First-principles data

the (0 1 0) LiCs2Sb surface (#63) (17.5 Å film) was studied in HSE06 hybrid DFT, where its CBM depth below vacuum equals 1.73 eV.